r2SCAN gives a Ta atom (bonded to 4 O at 1.88 to 2.01 Å and 1 N at 2.15 Å; 2.3 Å into the amorphous Ta2O5 from the electrode's outer plane) in a stack of Ta2O5 (amorphous) contacted on both sides by TiN(001) (remark: one small model of the interface) a Bader charge of Ta (ground state) of 2.75 e and a gain of electrons on the atom with a core hole (in the bands within about 1 eV of the Fermi level) of 0.77.